Relaxed structures from a DFT study of these cases:
- cleavage on the (110) plane of AlSb (F-43m)
- the (110) surface of AlSb (F-43m); cut between atomic planes 2.18 Å apart, with Al and Sb outermost on both sides

They can include metastable forms, forms that only their symmetry keeps from distorting, and reference structures, such as a clean host or a free molecule. Many lattices were held, and may come from another functional. Learned potentials proposed many of the starting structures, and made any amorphous part.

A slab (9 Al and 9 Sb atoms), relaxed in r2SCAN with the first 6 atoms held:
18
Lattice="4.3669 0 0 0 6.1757 0 0 0 30" pbc="T T F"
Al 0.002 0 12.8
Sb 2.185 1.544 12.8
Al 2.185 3.088 14.984
Sb 0.002 4.632 14.984
Al 0.002 0 17.167
Sb 2.185 1.544 17.167
Sb 0.002 4.828 6
Al 2.185 3.563 6.791
Al 0.002 6.144 8.341
Sb 2.185 1.52 8.458
Al 2.185 3.098 10.634
Sb 0.002 4.653 10.593
Al 2.185 3.098 19.333
Sb 0.002 4.653 19.374
Sb 2.185 1.52 21.509
Al 0.002 6.144 21.626
Al 2.185 3.563 23.176
Sb 0.002 4.828 23.968
